We ran r²SCAN+rVV10 on rhombohedral ZnAgBa2 (R3m, No. 160) and found that its exfoliation energy is 32.1 meV/Å^2, its E_exf is 152 meV per atom, its monolayer DOS at EF is 0.97 per eV per atom, its single-layer work function Φ is 2.71 eV and its monolayer thickness t (top to bottom atomic plane) is 4.18 Å.
We ran r²SCAN+rVV10 on PtTe2Se2 (C2/m) and found that its exfoliation energy is 21.7 meV/Å^2, its E_exf is 90 meV per atom, its monolayer DOS at EF is 0.19 per eV per atom, its valence–conduction band overlap in the monolayer is 0.48 eV and its single-layer work function Φ is 4.74 eV.